HISS run on diamond cubic elemental silicon [Fd3̄m], C_Si–Bi_Si, spin magnetic moments of 0 and 1 μB in charge states +1 and 0, respectively (remark: from an extrapolated curve; such values missed their lab check) finished: lattice relaxation energy in charge state 0, starting from the relaxed structure of charge state +1 = 0.29 eV, Huang–Rhys factor in charge state 0, starting from the geometry of charge state +1 = 12
r2SCAN+rVV10 run on compacted SiO₂ glass, reaction Si-O + H2 → Si-H + H-O of one molecule with one Si-O bond, at one typical 1.61 Å bond of the attacked SiO4 unit, leaving O shared by 2 Si with a bond angle of 142°, product-state values (remark: the glass is a bond-switching model) finished: Si–O distance (attacked atom to leaving atom) = 2.88 Å, distance from the molecule-derived attacking H to the attacked Si site = 1.45 Å, H···H distance (attacking atom of the molecule to transferred atom) = 2.56 Å, interatomic distance between the departing O and the migrating H = 0.97 Å
HISS + one-dimensional multiphonon theory with HSE06 coupling run on rutile TiO2 [P42/mnm], Ir on Ti's site, net spin 2 μB at charge +3 and 3 μB at charge +2 (remark: the spin is unsure; the carrier changes its orbital on the way; depends on the cell's size; the host also self-traps holes; from an extrapolated curve; other routes probably dominate; such values missed their lab check badly, and real capture can be far faster) finished: direct non-radiative multiphonon capture cross-section for holes at 300 K, defect initially in charge state +2 = 2.5e-20 cm²
HSE06-D3(BJ)//r2SCAN+rVV10 run on (101̄0) surface of AlN, otherwise clean, reaction OH* → O* + H* (decomposition of an adsorbed fragment; the group's H moves to a surface N atom that is three or more bonds from its site, and its O atom bonds to a surface Al atom that is two bonds from its site) at two bonded surface atoms (Al-OH and N-H), 1.23 nm² surface cell (remark: r2SCAN+rVV10 missed its lab check on barriers) finished: barrier height ΔE‡ = 1.37 eV, barrier ΔE‡ to the back reaction = 1.15 eV
DFT (PBEsol) run on Ca,W-codoped polar orthorhombic HfO₂ (Pca2₁) with 6.25% Ca and 6.25% W on the cation sites, stress-free cell, one SQS of composition Hf₂₈Ca₂W₂O₆₄, uniform +P to -P reversal, polar ↔ spacer layers (remark: the same calculation in r2SCAN+rVV10 missed its lab check; another path to the same state is lower; real films switch at far lower fields) finished: intrinsic coercive field for forward switching, from the steepest slope of the energy path = 11.1 MV/cm, intrinsic Ec from the steepest slope of the path (backward) = 12.2 MV/cm
hybrid DFT (HSE06) run on alpha-Al2O3 [R-3c], Y on Al's site next to interstitial O, charge +2, spin 1, about C1 symmetry, nucleus: O with 3 Al at 1.80 to 1.89 Å and 1 Y at 2.21 Å, 2.16 Å from the atom with the most spin finished: net p-electron spin within the atom's projector augmented-wave sphere = 0.192 electrons
hybrid DFT (HSE06) run on HfZrO4 [P21], Gd on Hf's site, an ordered alloy (remark: not checked against measurements) finished: highest stable charge state = 1 e, lowest charge state that is stable = -1 e
hybrid DFT (HSE06) run on ZrSiO4 [I41/amd], P on Si's site, charge 0, spin 1/2, about Cs symmetry, nucleus: O with 1 P at 1.52 Å and 2 Zr at 2.28 to 2.31 Å, 2.28 Å from the atom with the most spin (remark: this charge is never the stable one) finished: a_iso(¹⁷O) = 6.99 MHz, anisotropic ¹⁷O hyperfine coupling constant b (A∥ = a + 2b) = -0.75 MHz, oxygen-17 quadrupole coupling constant (QCC) = -5.31 MHz, EFG asymmetry (Vxx − Vyy)/Vzz = 0.37, atomic spin population (Voronoi partitioning) = 0.037 electrons, local s-channel spin population (PAW-sphere projection) = -0.001 electrons